When GeSi5 in Imm2 is calculated with PET-MAD-S 1.6 (machine-learned potential), the heat of formation is 0.00 eV/atom.
We ran PW91 on Ge3Si5 in Cm (remark: doubtful: it includes the strain energy of another functional's geometry) and found that its heat of formation is 0.12 eV/atom.
When VMnB2 in Amm2 is calculated with PBEsol, the heat of formation is -0.69 eV/atom.
We ran PBEsol+D3(BJ) on zinc(II) oxide (ZnO) and found that its heat of formation is -1.55 eV/atom. In the lab, it shows a formation enthalpy of -348 kJ/mol (hexagonal, 293 K).
We ran rev-vdW-DF2 on Hf3SSe5 in R3 and found that its heat of formation is -1.41 eV/atom.
When Na8Tl2Cl7FBr2 in Pm is calculated with BLYP (remark: doubtful: it includes the strain energy of another functional's geometry), the heat of formation is -1.87 eV/atom.
We ran optB86b-vdW on silicon carbide (SiC) in Ama2 (remark: doubtful: it includes the strain energy of another functional's geometry) and found that its heat of formation is 0.73 eV/atom. Measurements on SiC (phase not stated) find a formation enthalpy of -15 kcal/mol (298 K).
We ran PBE on PbHg2Sn2S5 in I4/mmm (remark: doubtful: the cell's symmetry or starting geometry may have kept it from a lower structure) and found that its heat of formation is -0.26 eV/atom.
When Al7InGa2As4Sb6 in Pm is calculated with PET-MAD-S 1.6 (machine-learned potential), the heat of formation is -0.35 eV/atom.
When Sn2Si3Ge5 in P3m1 is calculated with SevenNet-0 (machine-learned potential), the heat of formation is 0.05 eV/atom.
We ran PET-OMat-S (machine-learned potential) on Pt2GeSi in Pm and found that its heat of formation is -0.56 eV/atom.
We ran r2SCAN on Pd2Si in P-62m (remark: doubtful: it includes the strain energy of another functional's geometry) and found that its heat of formation is -0.68 eV/atom. In experiments on it, the formation enthalpy is -240.2 kJ/mol.
We ran AM05 on NiRu in P4/mmm (remark: doubtful: it includes the strain energy of another functional's geometry) and found that its heat of formation is 0.20 eV/atom.
When YInZn2Si2N6 in P1 is calculated with r2SCAN, the heat of formation is -0.97 eV/atom.
We ran r2SCAN on Zr3Ru3VSi2 in P-62m and found that its heat of formation is -0.77 eV/atom.
We ran PET-OMAD-S (machine-learned potential) on Au2PTe3I2 in Pm and found that its heat of formation is -0.09 eV/atom.
We ran PBEsol on Cu2InAlO4 in C2/m and found that its heat of formation is -1.62 eV/atom.
When KLaTi2O6 in I-42m is calculated with r2SCAN, the heat of formation is -3.31 eV/atom.
We ran MACE-MPA-0 (machine-learned potential) on SnPb5S4Se2 in Cmmm and found that its heat of formation is -0.53 eV/atom.
We ran r2SCAN on a two-dimensional structure of WTiSe4 (remark: doubtful: it includes the strain energy of another functional's geometry) and found that its heat of formation is -0.80 eV/atom.
We ran vdW-DF-C09 on a two-dimensional structure of BiVS2Se2 in Pm (1L nanosheet) (remark: doubtful: it includes the strain energy of another functional's geometry) and found that its heat of formation is -0.45 eV/atom.
When a two-dimensional structure of Bi2Sb2S3Te3 in Cm (1L nanosheet) is calculated with PET-OMAD-S+D3(BJ) (machine-learned potential), the heat of formation is -0.17 eV/atom.
We ran LAK on HfZr2TiSi4 in Pm (remark: doubtful: it includes the strain energy of another functional's geometry) and found that its heat of formation is -0.81 eV/atom.
When Si6Sn3GeC2 in P3 is calculated with PET-MAD-S 1.6 (machine-learned potential), the heat of formation is 0.23 eV/atom.